First-principles data

Formula	Space group	Case	Method	Softest optical mode frequency at q = 0 (negative if unstable) [cm^-1]	⟨ε_∞⟩	Directionally averaged long-wavelength refractive index
ZnCd₄S₄Se	R3m	(0001) biaxial strain, ε = +1.2%	r2SCAN	29.26	5.705	2.389